Calculated properties

binary-encounter-Bethe (BEB) theory on G0W0 levels//ωB97X-D3(BJ) run on gaseous GaH2(OiPr), name: dihydrido(isopropoxo)gallium (remark: not checked against measurements) finished: total electron-impact ionization cross section at 12 eV = 0.340 Å², total electron-impact ionization cross section at 15 eV = 1.70 Å², total electron-impact ionization cross section at 20 eV = 4.91 Å², total electron-impact ionization cross section at 30 eV = 9.51 Å², total electron-impact ionization cross section at 50 eV = 13.4 Å², total electron-impact ionization cross section at 70 eV = 14.3 Å²
binary-encounter-Bethe (BEB) theory on G0W0 levels//ωB97X-D3(BJ) run on gaseous AsOBr, name: bromooxoarsenic (remark: not checked against measurements) finished: total electron-impact ionization cross section at 12 eV = 0.345 Å², total electron-impact ionization cross section at 15 eV = 1.64 Å², total electron-impact ionization cross section at 20 eV = 3.82 Å², total electron-impact ionization cross section at 30 eV = 6.68 Å², total electron-impact ionization cross section at 50 eV = 8.87 Å², total electron-impact ionization cross section at 70 eV = 9.22 Å²
binary-encounter-Bethe (BEB) theory on Hartree-Fock orbitals with an ωB97M-V threshold run on gaseous GaMeBr2, name: dibromo(methyl)gallium (remark: not checked against measurements) finished: total electron-impact ionization cross section at 12 eV = 0.451 Å²
binary-encounter-Bethe (BEB) theory on G0W0 levels//ωB97X-D3(BJ) run on gaseous RhF(OH), name: fluoro(hydroxo)rhodium (remark: not checked against measurements) finished: total electron-impact ionization cross section at 12 eV = 0.272 Å², total electron-impact ionization cross section at 15 eV = 1.19 Å², total electron-impact ionization cross section at 20 eV = 3.05 Å², total electron-impact ionization cross section at 30 eV = 5.67 Å², total electron-impact ionization cross section at 50 eV = 8.06 Å², total electron-impact ionization cross section at 70 eV = 8.87 Å²
binary-encounter-Bethe (BEB) theory on G0W0 levels//ωB97X-D3(BJ) run on gaseous SiF(OSiH3), name: fluoro(siloxo)silicon (remark: not checked against measurements) finished: total electron-impact ionization cross section at 12 eV = 0.212 Å², total electron-impact ionization cross section at 15 eV = 1.09 Å², total electron-impact ionization cross section at 20 eV = 3.12 Å², total electron-impact ionization cross section at 30 eV = 6.24 Å², total electron-impact ionization cross section at 50 eV = 8.81 Å², total electron-impact ionization cross section at 70 eV = 9.45 Å²
binary-encounter-Bethe (BEB) theory on G0W0 levels//ωB97X-D3(BJ) run on gaseous YCl3(AsH3), name: (arsine)trichloroyttrium (remark: not checked against measurements) finished: total electron-impact ionization cross section at 12 eV = 0.389 Å², total electron-impact ionization cross section at 15 eV = 3.59 Å², total electron-impact ionization cross section at 20 eV = 8.72 Å², total electron-impact ionization cross section at 30 eV = 15.0 Å², total electron-impact ionization cross section at 50 eV = 19.4 Å², total electron-impact ionization cross section at 70 eV = 19.9 Å²
binary-encounter-Bethe (BEB) theory on G0W0 levels//ωB97X-D3(BJ) run on gaseous HfCl4(SMe2), name: tetrachloro(dimethyl sulfide)hafnium (remark: not checked against measurements) finished: total electron-impact ionization cross section at 12 eV = 0.485 Å², total electron-impact ionization cross section at 15 eV = 4.05 Å², total electron-impact ionization cross section at 20 eV = 10.9 Å², total electron-impact ionization cross section at 30 eV = 19.9 Å², total electron-impact ionization cross section at 50 eV = 26.7 Å², total electron-impact ionization cross section at 70 eV = 27.7 Å²
binary-encounter-Bethe (BEB) theory on G0W0 levels//ωB97X-D3(BJ) run on gaseous GeF2, name: difluorogermylene (remark: not checked against measurements) finished: total electron-impact ionization cross section at 12 eV = 0.00832 Å², total electron-impact ionization cross section at 15 eV = 0.256 Å², total electron-impact ionization cross section at 20 eV = 1.25 Å², total electron-impact ionization cross section at 30 eV = 2.94 Å², total electron-impact ionization cross section at 50 eV = 4.56 Å², total electron-impact ionization cross section at 70 eV = 5.16 Å²
binary-encounter-Bethe (BEB) theory on G0W0 levels//ωB97X-D3(BJ) run on gaseous TiCl3(OH), name: trichloro(hydroxo)titanium (remark: not checked against measurements) finished: total electron-impact ionization cross section at 12 eV = 0.0529 Å², total electron-impact ionization cross section at 15 eV = 1.91 Å², total electron-impact ionization cross section at 20 eV = 5.66 Å², total electron-impact ionization cross section at 30 eV = 10.6 Å², total electron-impact ionization cross section at 50 eV = 14.5 Å², total electron-impact ionization cross section at 70 eV = 15.4 Å²
binary-encounter-Bethe (BEB) theory on Hartree-Fock orbitals with an ωB97M-V threshold run on gaseous AlMe(OMe)2, name: dimethoxo(methyl)aluminium (remark: not checked against measurements) finished: total electron-impact ionization cross section at 12 eV = 0.213 Å², total electron-impact ionization cross section at 15 eV = 1.32 Å²
binary-encounter-Bethe (BEB) theory on G0W0 levels//ωB97X-D3(BJ) run on gaseous SO(OH)2, name: sulfurous acid (remark: not checked against measurements) finished: total electron-impact ionization cross section at 12 eV = 0.0570 Å², total electron-impact ionization cross section at 15 eV = 0.584 Å², total electron-impact ionization cross section at 20 eV = 2.02 Å², total electron-impact ionization cross section at 30 eV = 4.58 Å², total electron-impact ionization cross section at 50 eV = 7.15 Å², total electron-impact ionization cross section at 70 eV = 8.03 Å²
binary-encounter-Bethe (BEB) theory on G0W0 levels//ωB97X-D3(BJ) run on gaseous MgClI, name: chloroiodomagnesium (remark: not checked against measurements) finished: total electron-impact ionization cross section at 12 eV = 0.870 Å², total electron-impact ionization cross section at 15 eV = 3.23 Å², total electron-impact ionization cross section at 20 eV = 6.33 Å², total electron-impact ionization cross section at 30 eV = 9.78 Å², total electron-impact ionization cross section at 50 eV = 11.7 Å², total electron-impact ionization cross section at 70 eV = 11.5 Å²
binary-encounter-Bethe (BEB) theory on Hartree-Fock orbitals with an ωB97M-V threshold run on gaseous Ga(OAc)3, name: tris(acetato)gallium (remark: not checked against measurements) finished: total electron-impact ionization cross section at 12 eV = 0.160 Å², total electron-impact ionization cross section at 15 eV = 1.07 Å², total electron-impact ionization cross section at 20 eV = 4.72 Å²
binary-encounter-Bethe (BEB) theory on G0W0 levels//ωB97X-D3(BJ) run on gaseous SiH3(SH), name: (sulfanyl)silane (remark: not checked against measurements) finished: total electron-impact ionization cross section at 12 eV = 0.337 Å², total electron-impact ionization cross section at 15 eV = 1.57 Å², total electron-impact ionization cross section at 20 eV = 3.89 Å², total electron-impact ionization cross section at 30 eV = 6.86 Å², total electron-impact ionization cross section at 50 eV = 8.70 Å², total electron-impact ionization cross section at 70 eV = 8.75 Å²
binary-encounter-Bethe (BEB) theory on G0W0 levels//ωB97X-D3(BJ) run on gaseous [MgBr2]2, name: magnesium dibromide dimer (remark: not checked against measurements) finished: total electron-impact ionization cross section at 12 eV = 0.987 Å², total electron-impact ionization cross section at 15 eV = 4.83 Å², total electron-impact ionization cross section at 20 eV = 10.6 Å², total electron-impact ionization cross section at 30 eV = 17.1 Å², total electron-impact ionization cross section at 50 eV = 21.1 Å², total electron-impact ionization cross section at 70 eV = 21.0 Å²
binary-encounter-Bethe (BEB) theory on G0W0 levels//ωB97X-D3(BJ) run on gaseous Si(O)H2, name: dihydridooxosilicon (remark: not checked against measurements) finished: total electron-impact ionization cross section at 12 eV = 0.0835 Å², total electron-impact ionization cross section at 15 eV = 0.680 Å², total electron-impact ionization cross section at 20 eV = 1.96 Å², total electron-impact ionization cross section at 30 eV = 3.81 Å², total electron-impact ionization cross section at 50 eV = 5.28 Å², total electron-impact ionization cross section at 70 eV = 5.60 Å²